DD-r2SCAN run on monoclinic ZrO2 in P21/c, interstitial C, net spin 0 μB at charge +2 and 1 μB at charge +1 (remark: one charge is never the lowest (negative U); the host also self-traps holes; such values missed their lab check) finished: emission width at 0 K (hole capture at charge +1) = 0.73 eV
HSE06 run on c-boron nitride, Va_B, total magnetization (μB): 2 for q = -1, 1 for q = -2 (remark: such values missed their lab check) finished: emission width at 0 K (hole capture at charge -2) = 0.54 eV
r2SCAN run on diamond cubic Si in Fd-3m, C on Si's site next to interstitial Cl, net spin 1 μB at charge 0 and 0 μB at charge -1, in a metastable form at charge 0 (remark: it has rearranged away from the named sites; such values missed their lab check) finished: emission width at 0 K (hole capture at charge -1) = 0.11 eV
r2SCAN run on monoclinic hafnia, Nb_Hf-Si_Hf, M_tot = 1 μ_B at q = 0, M_tot = 2 μ_B at q = -1, metastable state at q = 0 (remark: the host also self-traps holes; such values missed their lab check) finished: emission width at 0 K (hole capture at charge -1) = 0.52 eV
HISS run on α-aluminum oxide, Re_Al, total magnetization (μB): 3 for q = +1, 2 for q = 0 (remark: such values missed their lab check) finished: emission width at 0 K (electron capture at charge +1) = 0.74 eV, emission width at 0 K (hole capture at charge 0) = 0.75 eV
HISS run on MgO in Fm-3m, Nb on Mg's site, net spin 0 μB at charge +3 and 1 μB at charge +2 (remark: such values missed their lab check) finished: emission width at 0 K (hole capture at charge +2) = 0.77 eV
DD-r2SCAN run on β-silicon nitride, Si_N-Hᵢ, N site, CN = 3 (Si), d_avg = 1.74 Å, M = 1 μB (q = +1), 0 μB (q = 0) (remark: one charge is never the lowest (negative U); such values missed their lab check) finished: emission width at 0 K (electron capture at charge +1) = 0.61 eV
DD-r2SCAN run on HZO in Pc, no. 7, Si_Hf-Va_O, on the O sublattice with 2 Hf and 1 Zr neighbours, average bond length 2.11 Å, total magnetization 0 μB for q = 0 and 1 μB for q = -1, in a metastable structure at q = 0 (remark: one vibration describes it poorly; the host also self-traps holes; such values missed their lab check) finished: emission width at 0 K (hole capture at charge -1) = 0.41 eV